scheelite-type CaMoO4 (I41/a), Pb substituting for Mo, 1 in 8 | DD-r2SCANH | computed E_LUMO − E_HOMO 1.885 eV | net magnetic moment of the simulation cell (spin only) 2 μ_B | highest spin moment of any atom 0.760 μ_B
In2Ga6AsSb7 (P1) | DFT-HSE06 | computed E_LUMO − E_HOMO 0.026 eV
In4Al3As4Sb3 (Cm, monoclinic), Sn dopant on an Al site (Sn_Al) (next to 3 As and 1 Sb), 1 in 9 | r2SCAN+D3(BJ)-ATM | computed E_LUMO − E_HOMO 0.000 eV
In6NP4As (R3, rhombohedral) | DFT-PBEsol | computed E_LUMO − E_HOMO 0.000 eV
TiIrCoGe (I-4m2, tetragonal), neutral Ge on the Co site (Ge_Co), 32-atom cell | r2SCAN+rVV10 | computed E_LUMO − E_HOMO 0.000 eV
Al3N2P (I-4m2, tetragonal), Ge dopant on a P site (Ge_P), 1 in 9 | DFT-HSE06 | computed E_LUMO − E_HOMO 0.000 eV
Ba3Sn2O7 (I4/mmm), Fe substituting for Sn, 1 in 4 | N12-SX | computed E_LUMO − E_HOMO 1.311 eV | net magnetic moment of the simulation cell (spin only) 4 μ_B | highest spin moment of any atom 3.213 μ_B
ordered InAs0.875Sb0.125 (I-42m, tetragonal) | mBEEF | computed E_LUMO − E_HOMO 0.000 eV
Ga7P3As2Sb2 (Cm, monoclinic) | SOGGA | computed E_LUMO − E_HOMO 0.000 eV
Cd3Hg3S5Te (P3m1, trigonal), neutral Cd on the Hg site (Cd_Hg) (site 1 of 3), 36-atom cell | HSEsol (remark: doubtful: the run may have ended in a false, metastable or unconverged electronic or spin state) | computed E_LUMO − E_HOMO 0.167 eV
half-Heusler VRuSb (F-43m), Ir substituting for Ru, 1 in 8 | DFT (LDA) (remark: doubtful: the moment doesn't fit the electron count, so bands are partly filled on this k-mesh) | computed E_LUMO − E_HOMO 0.000 eV
In2AlAsSb2 (I-4m2, tetragonal) | DFT-PBEsol | computed E_LUMO − E_HOMO 0.046 eV
Ag2HgSnS2Te2 (C2, monoclinic), Tl dopant on a Hg site (Tl_Hg), 1 in 4 | r2SCAN+D3(BJ)-ATM | computed E_LUMO − E_HOMO 0.000 eV
2H-BaNiO3 (P63/mmc), Br substituting for O, 2.78% Br | GW (G0W0 from r2SCAN) | computed E_LUMO − E_HOMO 1.195 eV
ordered MoS0.5Te1.5 (P-6m2, hexagonal), Fe dopant on a Mo site (Fe_Mo) (site 1 of 3), 1 in 12 | BEEF-vdW | computed E_LUMO − E_HOMO 0.000 eV
In2MnZr2S6 (C2/m, monoclinic), Zn dopant on an In site (Zn_In), 1 in 6 | DFT (LDA) (remark: not the ground state) | computed E_LUMO − E_HOMO 0.000 eV